{"formula": "WC", "sg": "P-6m2", "case": "Os on C's site, rich limits set by the pure elements or spontaneous vacancies, ignoring other compounds", "xc": "optB86b-vdW on r2SCAN geometries", "remark": "not checked against measurements", "Os impurity formation energy in the W-rich limit, referenced to bulk Os [eV]": 8.08, "Os impurity formation energy in the C-rich limit, referenced to bulk Os [eV]": 8.57}
{"formula": "Ti3SiC2 (titanium silicon carbide)", "sg": "#194", "case": "tin atom occupying a silicon lattice site", "xc": "RPBE on r2SCAN geometries", "remark": "not checked against measurements", "heat of solution of tin (references: bulk Sn and bulk Si) [eV]": 0.53}